{"formula": "OsYB4", "sg": "Pbam", "case": "r2SCAN-relaxed structure, c < a < b", "xc": "LAK", "ballistic conductance per area (across the (001) plane) [×10¹⁵ S/m²]": 0.213, "ballistic conductance per area (across the (100) plane) [×10¹⁵ S/m²]": 0.268, "ballistic conductance per area (across the (010) plane) [×10¹⁵ S/m²]": 0.247, "ballistic conductance per area (across the (110) plane) [×10¹⁵ S/m²]": 0.266, "ballistic conductance per area (across the (101) plane) [×10¹⁵ S/m²]": 0.237, "ballistic conductance per area (across the (011) plane) [×10¹⁵ S/m²]": 0.221}
{"formula": "In2Hg2Sr", "sg": "I4/mmm", "case": "r²SCAN geometry", "xc": "r²SCAN", "ballistic conductance per area (across the (001) plane) [×10¹⁵ S/m²]": 0.410, "ballistic conductance per area (across the (100) plane) [×10¹⁵ S/m²]": 0.541, "ballistic conductance per area (across the (110) plane) [×10¹⁵ S/m²]": 0.527, "ballistic conductance per area (across the (101) plane) [×10¹⁵ S/m²]": 0.545, "ballistic conductance per area (across the (111) plane) [×10¹⁵ S/m²]": 0.528}
{"formula": "SnLuLi", "sg": "P6_3mc", "case": "r²SCAN geometry", "xc": "GGA-PBEsol", "ballistic conductance per area (across the (0001) plane) [×10¹⁵ S/m²]": 0.137, "ballistic conductance per area (across the (10-10) plane) [×10¹⁵ S/m²]": 0.161, "ballistic conductance per area (across the (11-20) plane) [×10¹⁵ S/m²]": 0.164, "ballistic conductance per area (across the (10-11) plane) [×10¹⁵ S/m²]": 0.154}
{"formula": "Ru3Y2Ge5", "sg": "Ibam", "case": "r2SCAN-relaxed structure, c < a < b", "xc": "LAK", "ballistic conductance per area (across the (111) plane) [×10¹⁵ S/m²]": 0.107}
{"formula": "SrHgPb", "sg": "P63mc", "case": "r2SCAN structure", "xc": "GGA-PBEsol", "ballistic conductance per area (across the (0001) plane) [×10¹⁵ S/m²]": 0.129, "ballistic conductance per area (across the (10-10) plane) [×10¹⁵ S/m²]": 0.144, "ballistic conductance per area (across the (11-20) plane) [×10¹⁵ S/m²]": 0.145, "ballistic conductance per area (across the (10-11) plane) [×10¹⁵ S/m²]": 0.143}
{"formula": "Al2Ca3Si2", "sg": "Immm", "case": "r2SCAN-optimized geometry with lattice parameters a < b < c", "xc": "r²SCAN", "ballistic conductance per area (across the (111) plane) [×10¹⁵ S/m²]": 0.254}
{"formula": "Bi5MgLa3", "sg": "P6_3/mcm", "case": "r²SCAN geometry", "xc": "LAK", "remark": "without dispersion, so weakly bound layers or chains may lie too far apart", "ballistic conductance per area (across the (0001) plane) [×10¹⁵ S/m²]": 0.280, "ballistic conductance per area (across the (10-10) plane) [×10¹⁵ S/m²]": 0.207, "ballistic conductance per area (across the (11-20) plane) [×10¹⁵ S/m²]": 0.210, "ballistic conductance per area (across the (10-11) plane) [×10¹⁵ S/m²]": 0.274}
{"formula": "Lu7Te", "sg": "Cmcm", "case": "r2SCAN-optimized geometry with lattice parameters a < b < c", "xc": "HSE06", "remark": "a lower, magnetic state may exist", "ballistic conductance per area (across the (111) plane) [×10¹⁵ S/m²]": 0.448}
{"formula": "MoHfSi", "sg": "Pnma", "case": "r2SCAN cell and atomic positions, with c > a > b", "xc": "LAK", "ballistic conductance per area (across the (001) plane) [×10¹⁵ S/m²]": 0.332, "ballistic conductance per area (across the (100) plane) [×10¹⁵ S/m²]": 0.339, "ballistic conductance per area (across the (010) plane) [×10¹⁵ S/m²]": 0.298, "ballistic conductance per area (across the (110) plane) [×10¹⁵ S/m²]": 0.312, "ballistic conductance per area (across the (101) plane) [×10¹⁵ S/m²]": 0.333, "ballistic conductance per area (across the (011) plane) [×10¹⁵ S/m²]": 0.301}
{"formula": "SnIrHf", "sg": "P-62m", "case": "r²SCAN geometry", "xc": "r²SCAN", "ballistic conductance per area (across the (0001) plane) [×10¹⁵ S/m²]": 0.386, "ballistic conductance per area (across the (10-10) plane) [×10¹⁵ S/m²]": 0.0491, "ballistic conductance per area (across the (11-20) plane) [×10¹⁵ S/m²]": 0.0491, "ballistic conductance per area (across the (10-11) plane) [×10¹⁵ S/m²]": 0.334}
{"formula": "RhMg2", "sg": "I4/mmm", "xc": "LAK", "remark": "not checked against measurements", "ballistic conductance per area (across the (001) plane) [×10¹⁵ S/m²]": 0.650, "ballistic conductance per area (across the (100) plane) [×10¹⁵ S/m²]": 0.554, "ballistic conductance per area (across the (110) plane) [×10¹⁵ S/m²]": 0.486, "ballistic conductance per area (across the (101) plane) [×10¹⁵ S/m²]": 0.547, "ballistic conductance per area (across the (111) plane) [×10¹⁵ S/m²]": 0.506, "ballistic conductance per area (mean over all planes) [×10¹⁵ S/m²]": 0.567}
{"formula": "Zr5Sn3C", "sg": "P63/mcm", "case": "r2SCAN structure", "xc": "r2SCAN+SOC", "ballistic conductance per area (across the (0001) plane) [×10¹⁵ S/m²]": 0.455, "ballistic conductance per area (across the (10-10) plane) [×10¹⁵ S/m²]": 0.255, "ballistic conductance per area (across the (11-20) plane) [×10¹⁵ S/m²]": 0.259, "ballistic conductance per area (across the (10-11) plane) [×10¹⁵ S/m²]": 0.406}
{"formula": "C14 Al2Hf", "case": "r²SCAN geometry", "xc": "LAK", "ballistic conductance per area (across the (0001) plane) [×10¹⁵ S/m²]": 0.183, "ballistic conductance per area (across the (10-10) plane) [×10¹⁵ S/m²]": 0.181, "ballistic conductance per area (across the (11-20) plane) [×10¹⁵ S/m²]": 0.184, "ballistic conductance per area (across the (10-11) plane) [×10¹⁵ S/m²]": 0.187}
{"formula": "PdY", "sg": "Cmcm", "case": "structure optimized with r2SCAN, axes chosen so that b > c > a", "xc": "r²SCAN", "ballistic conductance per area (across the (111) plane) [×10¹⁵ S/m²]": 0.670}
{"formula": "Na3Pt4Ge4", "sg": "I-43m", "case": "r2SCAN structure", "xc": "r²SCAN", "ballistic conductance per area (across the (001) plane) [×10¹⁵ S/m²]": 0.299, "ballistic conductance per area (across the (110) plane) [×10¹⁵ S/m²]": 0.301, "ballistic conductance per area (across the (111) plane) [×10¹⁵ S/m²]": 0.313}
{"formula": "Ag4SrSb2", "sg": "R-3m", "case": "r²SCAN geometry", "xc": "GGA-PBEsol", "ballistic conductance per area (across the (0001) plane) [×10¹⁵ S/m²]": 0.138, "ballistic conductance per area (across the (10-10) plane) [×10¹⁵ S/m²]": 0.154, "ballistic conductance per area (across the (11-20) plane) [×10¹⁵ S/m²]": 0.153, "ballistic conductance per area (across the (10-11) plane) [×10¹⁵ S/m²]": 0.157}
{"formula": "ZrGe2 (zirconium digermanide)", "sg": "Cmcm", "case": "r2SCAN-relaxed structure, c < a < b", "xc": "r²SCAN", "ballistic conductance per area (across the (111) plane) [×10¹⁵ S/m²]": 0.336}
{"formula": "ZrSi2 (zirconium disilicide)", "sg": "Cmcm", "xc": "RPBE", "remark": "not checked against measurements", "ballistic conductance per area (across the (111) plane) [×10¹⁵ S/m²]": 0.343, "ballistic conductance per area (mean over all planes) [×10¹⁵ S/m²]": 0.312}
{"formula": "rocksalt zirconium monophosphide", "xc": "r²SCAN", "remark": "not checked against measurements", "ballistic conductance per area (across the (001) plane) [×10¹⁵ S/m²]": 0.698, "ballistic conductance per area (across the (110) plane) [×10¹⁵ S/m²]": 0.794, "ballistic conductance per area (across the (111) plane) [×10¹⁵ S/m²]": 0.837, "ballistic conductance per area (mean over all planes) [×10¹⁵ S/m²]": 0.789}
{"formula": "Na2Ca2Ta3O10", "sg": "I4/mmm", "case": "r2SCAN structure", "xc": "LAK", "ballistic conductance per area (across the (001) plane) [×10¹⁵ S/m²]": 0.00135, "ballistic conductance per area (across the (100) plane) [×10¹⁵ S/m²]": 0.189, "ballistic conductance per area (across the (110) plane) [×10¹⁵ S/m²]": 0.193, "ballistic conductance per area (across the (101) plane) [×10¹⁵ S/m²]": 0.187, "ballistic conductance per area (across the (111) plane) [×10¹⁵ S/m²]": 0.192}
{"formula": "Re3N", "sg": "P-6m2", "xc": "LAK", "remark": "not checked against measurements", "ballistic conductance per area (across the (0001) plane) [×10¹⁵ S/m²]": 0.977, "ballistic conductance per area (across the (10-10) plane) [×10¹⁵ S/m²]": 0.724, "ballistic conductance per area (across the (11-20) plane) [×10¹⁵ S/m²]": 0.736, "ballistic conductance per area (across the (10-11) plane) [×10¹⁵ S/m²]": 0.810, "ballistic conductance per area (mean over all planes) [×10¹⁵ S/m²]": 0.873}
{"formula": "Au2Nb", "sg": "P6/mmm", "xc": "r2SCAN+SOC", "remark": "not checked against measurements; the lattice has imaginary phonons at 295 K in one or more functionals", "ballistic conductance per area (across the (0001) plane) [×10¹⁵ S/m²]": 0.613, "ballistic conductance per area (across the (10-10) plane) [×10¹⁵ S/m²]": 0.248, "ballistic conductance per area (across the (11-20) plane) [×10¹⁵ S/m²]": 0.255, "ballistic conductance per area (across the (10-11) plane) [×10¹⁵ S/m²]": 0.555, "ballistic conductance per area (mean over all planes) [×10¹⁵ S/m²]": 0.426}
{"formula": "CaZnSn", "sg": "P63/mmc", "case": "r2SCAN structure", "xc": "HSE06", "remark": "its Fermi surface is small, so slight doping could change this greatly", "ballistic conductance per area (across the (0001) plane) [×10¹⁵ S/m²]": 0.0222, "ballistic conductance per area (across the (10-10) plane) [×10¹⁵ S/m²]": 0.0518, "ballistic conductance per area (across the (11-20) plane) [×10¹⁵ S/m²]": 0.0531, "ballistic conductance per area (across the (10-11) plane) [×10¹⁵ S/m²]": 0.0482}
{"formula": "MgIr2", "sg": "P63/mmc", "case": "r2SCAN structure", "xc": "HSE06", "ballistic conductance per area (across the (0001) plane) [×10¹⁵ S/m²]": 0.582, "ballistic conductance per area (across the (10-10) plane) [×10¹⁵ S/m²]": 0.721, "ballistic conductance per area (across the (11-20) plane) [×10¹⁵ S/m²]": 0.727, "ballistic conductance per area (across the (10-11) plane) [×10¹⁵ S/m²]": 0.728}
{"formula": "ScGe (scandium monogermanide)", "sg": "Cmcm", "xc": "HSE06", "remark": "not checked against measurements", "ballistic conductance per area (across the (001) plane) [×10¹⁵ S/m²]": 0.780, "ballistic conductance per area (across the (100) plane) [×10¹⁵ S/m²]": 0.222, "ballistic conductance per area (across the (010) plane) [×10¹⁵ S/m²]": 0.317, "ballistic conductance per area (across the (110) plane) [×10¹⁵ S/m²]": 0.246, "ballistic conductance per area (across the (101) plane) [×10¹⁵ S/m²]": 0.580, "ballistic conductance per area (across the (011) plane) [×10¹⁵ S/m²]": 0.733}
{"formula": "Sc3P2", "sg": "Pnma", "case": "r2SCAN cell and atomic positions, with c > a > b", "xc": "HSE06", "ballistic conductance per area (across the (111) plane) [×10¹⁵ S/m²]": 0.321}
{"formula": "Ga3Ti2", "sg": "P4/m", "case": "r²SCAN geometry", "xc": "GGA-PBEsol", "ballistic conductance per area (across the (001) plane) [×10¹⁵ S/m²]": 0.402, "ballistic conductance per area (across the (100) plane) [×10¹⁵ S/m²]": 0.504, "ballistic conductance per area (across the (110) plane) [×10¹⁵ S/m²]": 0.504, "ballistic conductance per area (across the (101) plane) [×10¹⁵ S/m²]": 0.454, "ballistic conductance per area (across the (111) plane) [×10¹⁵ S/m²]": 0.468}
{"formula": "Sn3Ti2", "sg": "Cmce", "case": "structure optimized with r2SCAN, axes chosen so that b > c > a", "xc": "GGA-PBEsol", "ballistic conductance per area (across the (001) plane) [×10¹⁵ S/m²]": 0.262, "ballistic conductance per area (across the (100) plane) [×10¹⁵ S/m²]": 0.233, "ballistic conductance per area (across the (010) plane) [×10¹⁵ S/m²]": 0.163, "ballistic conductance per area (across the (110) plane) [×10¹⁵ S/m²]": 0.227, "ballistic conductance per area (across the (101) plane) [×10¹⁵ S/m²]": 0.248, "ballistic conductance per area (across the (011) plane) [×10¹⁵ S/m²]": 0.258}
{"formula": "YNiC2", "sg": "Amm2", "case": "r2SCAN structure, axes a < b < c", "xc": "LAK", "remark": "the lattice has imaginary phonons at 295 K in one or more functionals", "ballistic conductance per area (across the (111) plane) [×10¹⁵ S/m²]": 0.421}
{"formula": "Ni7Ca3B2", "sg": "R-3m", "case": "r²SCAN geometry", "xc": "LAK", "ballistic conductance per area (across the (0001) plane) [×10¹⁵ S/m²]": 0.245, "ballistic conductance per area (across the (10-10) plane) [×10¹⁵ S/m²]": 0.152, "ballistic conductance per area (across the (11-20) plane) [×10¹⁵ S/m²]": 0.151, "ballistic conductance per area (across the (10-11) plane) [×10¹⁵ S/m²]": 0.157}
{"formula": "GaIrLi2", "sg": "F-43m", "case": "r²SCAN geometry", "xc": "r²SCAN", "ballistic conductance per area (across the (001) plane) [×10¹⁵ S/m²]": 0.747, "ballistic conductance per area (across the (110) plane) [×10¹⁵ S/m²]": 0.725, "ballistic conductance per area (across the (111) plane) [×10¹⁵ S/m²]": 0.715}
{"formula": "GaAu2Mg", "sg": "P6_3/mmc", "case": "r²SCAN geometry", "xc": "r²SCAN", "ballistic conductance per area (across the (0001) plane) [×10¹⁵ S/m²]": 0.357, "ballistic conductance per area (across the (10-10) plane) [×10¹⁵ S/m²]": 0.611, "ballistic conductance per area (across the (11-20) plane) [×10¹⁵ S/m²]": 0.583, "ballistic conductance per area (across the (10-11) plane) [×10¹⁵ S/m²]": 0.584}